Calculations on the gas-phase ligand exchange TaI5 + TiCl4 → TaClI4 + TiCl3I with ωB97X-D3(BJ) yield a reaction entropy ΔSr (298 K, 1 bar) of 19.8 J/(mol K) and a ΣZPE(products) − ΣZPE(reactants) of 0.1 kJ/mol. Calculations on the ligand redistribution PtCl2(CO)2(g) + GeH4(g) → PtHCl(CO)2(g) + GeH3Cl(g) with ωB97X-D3(BJ) yield a reaction entropy ΔSr (298 K, 1 bar) of 28.2 J/(mol K) and a ΣZPE(products) − ΣZPE(reactants) of 3.7 kJ/mol. Calculations on the gas-phase ligand exchange Rh(hfac)(CO)2 + SiH2Cl2 → RhCl(CO)2 + SiH2ClOC(CF3)(CHC(CF3)(O)) (hfac: hexafluoroacetylacetonate) with ωB97X-D3(BJ) yield a reaction entropy ΔSr (298 K, 1 bar) of 35.7 J/(mol K) and a ΣZPE(products) − ΣZPE(reactants) of -1.1 kJ/mol. With ωB97X-D3(BJ), we obtain for the gas-phase oxidative addition Ru(Me-amd)2(CO) + SiH2Cl2 → Ru(Me-amd)2(SiH2Cl)Cl(CO) (Me-amd: N,N'-dimethylacetamidinate) (remark: a species has a lower, rearranged form; the bond is only partly broken in the product) a reaction entropy ΔSr (298 K, 1 bar) of -209.2 J/(mol K) and a ΣZPE(products) − ΣZPE(reactants) of 12.7 kJ/mol. With ωB97X-D3(BJ), we obtain for gas-phase protolytic ligand exchange between PtF6 and CH3C(O)OH forming Pt(CH3C(O)O)F5 and HF a reaction entropy ΔSr (298 K, 1 bar) of -5.4 J/(mol K) and a ΣZPE(products) − ΣZPE(reactants) of -12.5 kJ/mol. With ωB97X-D3(BJ), we obtain for the gas-phase oxidative addition Ru(tmm)(CO)2 + H2S → RuH(tmm)(SH)(CO)2 (tmm: trimethylenemethane) (remark: a species has a lower, rearranged form; a species is a high-lying triplet, not what would really form) a reaction entropy ΔSr (298 K, 1 bar) of -126.4 J/(mol K) and a ΣZPE(products) − ΣZPE(reactants) of -2.5 kJ/mol. With ωB97X-D3(BJ), we obtain for the gas-phase proton-transfer reaction SiHCl(CH3)2 + H2 → SiH2ClCH3 + CH4 a reaction entropy ΔSr (298 K, 1 bar) of 19.1 J/(mol K) and a ΣZPE(products) − ΣZPE(reactants) of 15.5 kJ/mol. Calculations on the ligand redistribution ScHBr2(g) + AlH3(g) → ScH2Br(g) + AlH2Br(g) with ωB97X-D3(BJ) yield a reaction entropy ΔSr (298 K, 1 bar) of 13.0 J/(mol K) and a ΣZPE(products) − ΣZPE(reactants) of -1.5 kJ/mol. Calculations on the ligand redistribution InCl3(g) + SiH(CH3)3(g) → InHCl2(g) + SiCl(CH3)3(g) with ωB97X-D3(BJ) yield a reaction entropy ΔSr (298 K, 1 bar) of 6.9 J/(mol K) and a ΣZPE(products) − ΣZPE(reactants) of -3.7 kJ/mol. With ωB97X-D3(BJ), we obtain for the gas-phase proton-transfer reaction SiHCl3 + PH3 → PH2SiCl3 + H2 a reaction entropy ΔSr (298 K, 1 bar) of -22.1 J/(mol K) and a ΣZPE(products) − ΣZPE(reactants) of -11.8 kJ/mol. Calculations on the gas-phase oxidative-addition pathway from Ru(CO)3 + HF to RuHF(CO)3 with ωB97X-D3(BJ) yield a reaction entropy ΔSr (298 K, 1 bar) of -142.3 J/(mol K) and a ΣZPE(products) − ΣZPE(reactants) of 5.3 kJ/mol. With ωB97X-D3(BJ), we obtain for the ligand redistribution Rh(CH3)F5(g) + Al(CH3)3(g) → Rh(CH3)2F4(g) + Al(CH3)2F(g) (remark: a species has a lower, rearranged form; a species is a high-lying quartet, not what would really form) a reaction entropy ΔSr (298 K, 1 bar) of -15.4 J/(mol K) and a ΣZPE(products) − ΣZPE(reactants) of 8.1 kJ/mol. Calculations on the gas-phase ligand exchange Mo((CH3)3CN)2(N(CH3)2)2 + AlH(CH3)2 → MoH((CH3)3CN)2(N(CH3)2) + Al(N(CH3)2)(CH3)2 with ωB97X-D3(BJ) yield a reaction entropy ΔSr (298 K, 1 bar) of -9.0 J/(mol K) and a ΣZPE(products) − ΣZPE(reactants) of 6.8 kJ/mol. Calculations on the gas-phase oxidative addition Ru(cod)(CO)2 + CH3OH → RuH(CH3O)(cod)(CO)2 (cod: 1,5-cyclooctadiene) with ωB97X-D3(BJ) yield a reaction entropy ΔSr (298 K, 1 bar) of -177.6 J/(mol K) and a ΣZPE(products) − ΣZPE(reactants) of 1.5 kJ/mol. With ωB97X-D3(BJ), we obtain for the ligand redistribution WH3Cl3(g) + SiH4(g) → WH4Cl2(g) + SiH3Cl(g) a reaction entropy ΔSr (298 K, 1 bar) of 25.7 J/(mol K) and a ΣZPE(products) − ΣZPE(reactants) of 1.9 kJ/mol. Calculations on the ligand redistribution TaH3I2(g) + AlH3(g) → TaH4I(g) + AlH2I(g) with ωB97X-D3(BJ) yield a reaction entropy ΔSr (298 K, 1 bar) of 12.3 J/(mol K) and a ΣZPE(products) − ΣZPE(reactants) of -0.4 kJ/mol.